Calculations on an In atom (with a share of the trapped electrons; neighbours O at 2.13, 2.20, 2.22 and 2.29 Å; nearest metal In at 2.85 Å; 2.49 Å from the defect) at interstitial H (charge -1; as a hydroxyl; nearest metals Zn at 2.5 Å, In at 2.5 Å, Zn at 2.6 Å, In at 2.7 Å and Zn at 2.7 Å) in amorphous In-Zn-O with In:Zn = 1:3 with DFT-r2SCAN (remark: such values missed their lab check, which had only other elements; a learned potential made the glass; it may ionize in a larger cell; metals trap two of the electrons, and in HSE06 such forms are almost never as stable as charge +1; the sign means little, as η is near 1) yield a C_Q(¹¹⁵In) of -203 MHz and an electric-field-gradient (EFG) asymmetry η of 0.94.
Calculations on an In atom (neighbours O at 2.07, 2.13, 2.17, 2.18, 2.33 and 2.45 Å; nearest metal Ga at 3.00 Å; 3.94 Å from the defect) at interstitial H (charge +1; as a hydroxyl; nearest metals Ga at 2.3 Å, Ga at 2.6 Å, In at 2.7 Å, Zn at 3.2 Å and In at 3.2 Å) in In-Ga-Zn oxide (amorphous, 4:1:1 metal atomic ratio) with HSE06 on r2SCAN geometries (remark: such values missed their lab check, which had only other elements; a learned potential made the glass; the sign means little, as η is near 1) yield a C_Q(¹¹⁵In) of 248 MHz and an electric-field-gradient (EFG) asymmetry η of 0.99.